DFT results

r2SCAN run on BaSi₃O₄ in P-62c, No. 190, (21-30) face (remark: perhaps lowered by a distortion) finished: specific surface energy = 0.10 J m⁻²
r2SCAN run on Zr5Sn3B in P63/mcm, (0001) surface finished: specific surface energy = 1.65 J m⁻²
r2SCAN+rVV10 run on TlGe3SbTe5 in R3m, (0001) surface (remark: may be polar) finished: specific surface energy = 0.39 J m⁻²
r2SCAN run on YRu₂SiC in Cmcm, No. 63, (110) face finished: specific surface energy = 2.16 J m⁻²
r2SCAN run on CuZn₂GaS₄ in I-4, No. 82, (102) face finished: specific surface energy = 0.57 J m⁻²
r2SCAN run on TaPt₄ in I4/m, No. 87, (121) face finished: specific surface energy = 1.82 J m⁻²
r2SCAN run on EuGd₂BeO₅ in P2₁/c, No. 14, (100) face finished: specific surface energy = 1.12 J m⁻²
r2SCAN run on LiZrCu4 in F-43m, (111) surface finished: specific surface energy = 1.52 J m⁻²
r2SCAN+rVV10 run on K₃ScSb₂ in Ibam, No. 72, (110) face finished: specific surface energy = 0.36 J m⁻²
r2SCAN run on Pb₄ZrTi₃O₁₂ in I4mm, No. 107, (001) face finished: specific surface energy = 0.67 J m⁻²
r2SCAN run on scheelite-type ErVO₄, (211) face finished: specific surface energy = 1.07 J m⁻²
r2SCAN run on Bi₄Cu₄W₇O₂₉(SO₃) in P1, No. 1, (100) face (remark: perhaps lowered by a distortion) finished: specific surface energy = 0.47 J m⁻²